Computed values

Within r2SCAN with semicore states, an In atom (bonded to 6 O at 2.12 to 2.27 Å) in a-InZnO (In:Zn = 2:1) (defect-free, quenched sample 5) (remark: such values missed their lab check, which had only other elements; a learned potential made the glass) is found to have a ¹¹⁵In C_Q of -162 MHz.